First-principles data

Calculations on TaTiSi2 in Cmmm (+1.6% biaxial strain in the (010) plane) with LDA yield a density of states within about 0.2 eV of the Fermi level of 0.528 states/eV per atom, an energy relative to the unstrained cell of 8.643 meV/atom and a mean in-plane stress, positive in tension of 5.720 GPa.

With optB88-vdW, we obtain for LuZnAlC2 in P-4m2 (remark: doubtful: it includes the strain energy of another functional's geometry) a formation energy of -0.01 eV/atom.

Calculations on SbTaP2I2 in P-6m2 with PBE+D3(BJ) yield a calculated band gap of 0.00 eV.

Calculations on NaMgHCl2 in P2/m with r²SCAN yield a calculated smallest direct gap of 5.270 eV.

Calculations on Ni2HgSe3 in P-3m1 (at the lattice parameters of Pt2HgSe3) with GGA-PBE yield a mean distance to the nearest neighbour of 2.469 Å and a mean distance from the Ni site to its first shell of neighbours of 2.415 Å.

Calculations on In3AlAs4 in Cm (biaxially strained by -1% in the (001) plane) with GGA-PBEsol yield a volume of 26.4 Å³/atom.

Calculations on KYSn2O6 in Fm-3m with SCAN yield a formation energy of -2.20 eV/atom.

Calculations on Cs in P63/mmc with r²SCAN yield a density of states within about 0.2 eV of the Fermi level of 1.149 states/eV per atom, a mean Fermi velocity of 6.042 10⁵ m/s and an energy relative to the bcc structure of 5.14 meV/atom.

Calculations on BaSrHfTiO6 in F-43m with LDA yield a formation energy of -3.76 eV/atom.

With HSE, we obtain for HfZn in Pm-3m a calculated band gap of 0.00 eV.

With GGA-PBE, we obtain for CdZnIn4O8 in F-43m (biaxially strained by +2% in the (110) plane) a calculated band gap of 0.99 eV.

Calculations on SnPb4S4Se in R3m with rev-vdW-DF2 (remark: doubtful: the result may have an error that comes from the set-up or the analysis) yield a mean distance from the Pb site to its first shell of neighbours of 2.982 Å.